Calculated properties

Q: What does r²SCAN give for Sr₃Pd₄Sn₄ (C2/m, No. 12)?
A: The colour CIELAB (L*) is 78, the colour CIELAB (a*) is 2, the colour CIELAB (b*) is 8 and the colour CIELAB (C*) is 8.

Task: estimate the r²SCAN result for ThSiSe (I4/mmm, No. 139).
Answer: colour CIELAB (L*) 66, colour CIELAB (a*) -2, colour CIELAB (b*) -6 and colour CIELAB (C*) 7

Task: estimate the r²SCAN result for ScRh3 (I4/mmm).
Answer: colour CIELAB (L*) 83, colour CIELAB (a*) -1, colour CIELAB (b*) 3 and colour CIELAB (C*) 3

Task: estimate the r²SCAN+rVV10 result for Ba₃Nb₂O₇ (Cmmm, No. 65).
Answer: colour CIELAB (L*) 34, colour CIELAB (a*) 43, colour CIELAB (b*) 6 and colour CIELAB (C*) 43